Computed values

Task: estimate the r2SCAN+rVV10 result for (H<sub>3</sub>O)Ag(HSO<sub>4</sub>)<sub>2</sub> in P2<sub>1</sub>/c.
Answer: shear elastic modulus 12.8 GPa, elastic modulus (E) 34.1 GPa, Poisson's ratio (μ) 0.33, crystal density 3.09 g/cm3, bulk modulus (K) 31.0 GPa and universal elastic anisotropy index 0.50

Q: What does DFT-r2SCAN give for lithium scandium plutonium sulfide (Li<sub>2</sub>ScPuS<sub>4</sub>) in P2/m?
A: The net magnetization is 0.6 μB per atom.

Q: What does DFT-r2SCAN give for lithium cerium scandium selenide (Li<sub>2</sub>CeScSe<sub>4</sub>) in P2/m?
A: The electron effective mass m<sub>e</sub>* along the b direction is 0.58 m0, the electron effective mass in a direction tilted 9 degrees from the perpendicular to the ab plane is 0.63 m0 and the electron mass 9° off the a-axis is 1.0 m0.

Q: What does DFT-r2SCAN give for Ba3Au4Zn2 in C2/m?
A: The real part of the dielectric function at 633 nm is -6.3 and the imaginary permittivity ε″ at 633 nm is 11.

Task: estimate the DFT-r2SCAN result for rubidium lanthanum fluoride (Rb<sub>3</sub>LaF<sub>7</sub>) in Cm.
Answer: La 5d PDOS at E<sub>F</sub> (states/eV/La atom) 0.004, La 4f PDOS at E<sub>F</sub> (states/eV/La atom) 0.005 and F 2p PDOS at E<sub>F</sub> (states/eV/F atom) 0.36

Q: What does r2SCAN+rVV10 give for intermetallic YSnBi<sub>2</sub> in P4/mmm?
A: The absorption cross section per particle volume (C<sub>abs</sub>/V) for a small sphere immersed in water, 400 to 700 nm is 15 μm²/μm³ and the absorption cross section per particle volume (C<sub>abs</sub>/V) for a small sphere immersed in water, 700 to 1350 nm is 4.5 μm²/μm³.

Q: What does DFT-r2SCAN give for lanthanum manganese nickel germanide (La<sub>2</sub>MnNi<sub>4</sub>Ge<sub>3</sub>) in P-4m2?
A: The plasma energy ħω_p is 2.70 eV, the √⟨v_F²⟩ is 3.08 ×10⁵ m/s, the ρ·λ is 22.1 ×10⁻¹⁶ Ω m², the lowest plasma frequency ω<sub>p</sub> is 1.73 eV, the maximum plasma frequency is 3.08 eV and the figure of merit ρλ along the optimal transport axis is 16.8 ×10⁻¹⁶ Ω m².

Task: estimate the DFT-r2SCAN result for HoFe2Si2 in I4/mmm.
Answer: electric field gradient (EFG) V<sub>zz</sub> at iron nuclei -0.90 ×10²¹ V/m², iron electric field gradient (EFG) asymmetry parameter 0.00, electric field gradient (EFG) V<sub>zz</sub> at silicon nuclei 1.36 ×10²¹ V/m² and silicon electric field gradient (EFG) asymmetry parameter 0.00

Task: estimate the DFT-r2SCAN result for intermetallic LaCu<sub>4</sub>In in F-43m.
Answer: formation energy from the elements -0.2 eV/atom

Q: What does r2SCAN shifted to the HSE06 gap give for sodium lithium cerium sulfide (NaLiCeS<sub>3</sub>) in P2<sub>1</sub>/m?
A: The theoretical absorption onset energy minus bandgap is 0.24 eV, the E<sub>onset</sub> (direct absorption, α = 10/μm) is 2.48 eV, the absorption coefficient at 589 nm from direct transitions is 0.00 per μm and the η<sub>max</sub> of an ideal 0.5 μm thick solar cell (direct transitions only) is 14.5 %.

Task: estimate the r2SCAN+rVV10 result for bismuth indium selenide (BiIn<sub>2</sub>Se<sub>4</sub>) in Imma.
Answer: D(E<sub>F</sub>) 0.24 per eV per atom

Task: estimate the r2SCAN + SOC result for potassium palladium hydride (K<sub>8</sub>Pd<sub>3</sub>H<sub>8</sub>) in C2/m.
Answer: VB spin splitting 0.00 meV, valence-band spin-splitting constant 0.00 eV Å, SOC-induced conduction-band spin splitting 0.00 meV and spin-splitting coefficient α<sub>CB</sub> 0.00 eV Å